Computed values

Calculations on a surface Ni atom (bonded to 2 H and 9 Ni; 0.1 Å above the adsorbate-free surface's top heavy atom) beside the adsorbed product of the step H2 → H* + H* (H2 dissociates at a bond to H) on clean (111) surface of nickel (adsorption density 1.20 nm⁻²) with r²SCAN+rVV10 (remark: the product may have lower forms) yield a Ni-H bond length (min) of 1.67 angstrom, a maximum Ni–H bond length of 1.68 angstrom, a shortest Ni–Ni bond of 2.45 angstrom and a longest Ni–Ni bond length of 2.49 angstrom.